Calculated properties

ZrMoTe8 [P422], (100) surface, 6.5 Å film / DFT-PBE / density of states N(E) averaged over approximately E_F ± 0.2 eV 0.779 states/eV per atom
HfZrTi2O8 [I-4m2] / WC / calculated widest gap in the density of states around E_F 3.530 eV / calculated energy gap between occupied and unoccupied states 3.530 eV
InGaN2 [P3m1], (11-20) surface plane, 6.7 Å slab / DFT-PBEsol / IP 5.54 eV
L10 NiFe, (110) surface plane, 10.5 Å slab / DFT-PBEsol / mean NN distance 2.444 Å / film thickness (nucleus to nucleus) 8.706 Å / min. internuclear distance 2.421 Å
BC2As [Pmm2], at a (100) biaxial strain of +1% / PBE+D3(BJ) / density of states N(E) averaged over approximately E_F ± 0.4 eV 0.025 states/eV per atom
hexagonal gallium(II) sulfide, nanosheet, thickness of 2 layers / r²SCAN+D3(BJ) / IP 6.26 eV [lab value: GaS (P63/mmc): ionisation energy = 6.5 eV]
zirconia (ZrO2), (010)-oriented slab, ≈10 Å thick, O → S substitution at the outermost O sites / HSE06@PBE / IP 7.62 eV
Sb2Se2Te [R3m], nanosheet, thickness of 3 layers / PBE+D3(BJ) (remark: doubtful) / EA 5.29 eV
BaScGeSi, (010)-oriented slab, ≈8-Å-thick layer with the outermost Ge substituted by Pb, indices in the ordered crystal's lattice basis / revPBE / workfunction 2.13 eV
CaCdPb [P-62m], (10-10) surface plane, 6.7 Å slab / DFT-PBE / workfunction 2.74 eV
MgZnSn2O6 [R3], aluminum substitutional on tin (site 2 of 2), 1 out of 8 / MACE-MPA-0 (machine-learned potential) / energy of substitution -2.18 eV
MnP-type NiSi [Pnma], Ge substituting for Si, 1 in 16 / DFT-PBE / density of states N(E) averaged over approximately E_F ± 0.4 eV 0.292 states/eV per atom